{"formula": "gaseous Nb(tBu)Cl4⁻", "case": "doublet, anion of: (tert-butyl)tetrachloroniobium", "xc": "ωB97X-D3(BJ)", "lowest Hirshfeld spin population among the chlorine atoms": 0.00, "maximum Hirshfeld spin population on a single Cl atom": 0.06}